r²SCAN+rVV10 predicts that one He atom in amorphous GeSe2 network (at one cell's lowest site, centred 3.28 Å from the nearest atom of the undisturbed glass, closest contact He to Se 3.29 Å, at rest) (remark: a learned potential made the glass) has a Bader atomic charge Q(He) of -0.02 e, a maximum host-atom displacement of 0.05 Å and a strain energy of the glass network of 0.00 eV.